Calculated properties

Within PET-OMat-S (machine-learned potential), W2PtSi5 (P4/mmm) is found to have an atomic volume of 14 Å^3/atom.